First-principles data

Calculations on MgCd2Zn2Se5 (11-20) (space group R3m) (4.1 Å film) with HSE03 (remark: doubtful: it includes the strain energy of another functional's geometry) yield a γ_surf of 0.27 J/m^2.
With EAM (force field), we obtain for the (110) surface of Ta3Mo (space group Fm-3m) (6.9 Å film) a γ_surf of 2.09 J/m^2.
Calculations on the (110) surface of CaAuZn3 (space group Cmcm) (15.3 Å film) with PBEsol yield a γ_surf of 0.86 J/m^2.
Calculations on Sc4AuGa3 (110) (space group P4/mmm) (9.4 Å film) with SevenNet-l3i5 (machine-learned potential) yield a γ_surf of 0.86 J/m^2.